Computed values

r2SCAN+rVV10 predicts that polar orthorhombic (Pca21) HfO2 with Sr on 3.12% of the cation sites and compensating vacancies on 1.56% of the O sites ((001) film at -1% biaxial strain, one quasi-random Hf31SrO63 cell) has an average QTAIM atomic charge of Sr of 1.59 e, an average QTAIM atomic charge of Hf of 2.72 e and an average QTAIM atomic charge of O of -1.37 e.